Crystal  Symmetry  Theory  Lowest zone-centre optic mode frequency (negative when imaginary) [cm⁻¹]
Ni4Pd3Co2  C2/m  EAM (force field)  123.3